{"formula": "Si(110) with adsorbed H covering the rest of the surface", "case": "band of the rock of SiH3 bonded to Si (2 modes per cell) at the reacting site before the step SiH3* → SiH* + H2(g) (at two bonded surface atoms (Si-SiH3 and Si-H)), 1.3 nm² cell", "xc": "DFT-PBEsol", "remark": "not checked against measurements", "I_IR per cell (E ⊥ surface) [km/mol]": 1.4}
{"formula": "amorphous SiO2 with 4.1 OH per nm²", "case": "band of the Si-O stretch of OH bonded to Si (mixed with the motion of the slab's own bonds; the 3rd highest in wavenumber of 3 such; 2 modes per cell) at the reacting site after the step O-SiHCl2* + H2O → O-SiHCl(OH)* + HCl (earlier: SiHCl3 binds at O-H and loses Cl as HCl), 1.5 nm² cell", "xc": "DFT-PBEsol", "remark": "not checked against measurements; one small patch, and a learned potential made the glass; the product may have lower forms; rough, from few k-points", "IR intensity per cell summed over both in-plane directions [km/mol]": 600}
{"formula": "β-Si3N4(0001) with 6.0 NH2 and 6.0 NH per nm²", "case": "band of the symmetric N-H stretch of weakly hydrogen-bonded NH2 bonded to Si (2 modes per cell) at the reacting site before the step N-H* + SiMe3Cl → N-SiMe2Cl* + CH4, 1.5 nm² cell", "xc": "DFT-PBEsol", "remark": "not checked against measurements; rough, from few k-points", "IR intensity per cell summed over both in-plane directions [km/mol]": 500}
{"formula": "hydroxylated α-Al₂O₃(0001) surface with 15.3 bridging OH groups per nm²", "case": "band of the bend of OH bonded to two Al (the 4th highest in wavenumber of 4 such; 4 modes per cell) at the reacting site before the step O-H* + O-MoF5* → (O)2MoF4* + HF (earlier: MoF6 binds at O-H and loses F as HF), 1.4 nm² cell", "xc": "DFT-PBEsol", "remark": "not checked against measurements; less sure, as it couples to atoms that were held; rough, from few k-points", "IR intensity per cell summed over both in-plane directions [km/mol]": 980}
{"formula": "(-111) facet of monoclinic HfO₂ hydroxylated to 2.3 terminal and 2.3 bridging OH sites per nm²", "case": "band of the bend of OH bonded to two Hf (the lower in wavenumber of 2 such; 2 modes per cell) at the reacting site before the step O-H* + SiMe3(NMe2) → O-SiMe3* + HNMe2, 1.3 nm² cell", "xc": "DFT-PBEsol", "remark": "not checked against measurements; rough, from few k-points", "IR intensity per cell summed over both in-plane directions [km/mol]": 270}
{"formula": "Ge(100)-(2×1)-H phase with all dimers doubly occupied as H–Ge–Ge–H", "case": "band of the rock of CH3 bonded to N (the highest in wavenumber of 3 such; one mode per cell) at the reacting site after the step Ge-H* + SiMe3(NMe2) → Ge-NMe2* + SiHMe3, 1.3 nm² cell", "xc": "DFT-PBEsol", "remark": "not checked against measurements; the product may have lower forms; rough, from few k-points", "IR intensity per cell summed over both in-plane directions [km/mol]": 4.4}
{"formula": "clean GaN(0001)-2×2 with Ga adatoms", "case": "band of the symmetric stretch of H bonded to two Ga (mixed with the antisymmetric stretch of H bonded to two Ga; one mode per cell) at the reacting site after the step H2O(g) → OH* + H* (at an adatom and the nearest rest atom (bare Ga and bare Ga)), 1.0 nm² cell", "xc": "DFT-PBEsol", "remark": "not checked against measurements; the product may have lower forms; rough, from few k-points", "IR intensity per cell summed over both in-plane directions [km/mol]": 1200}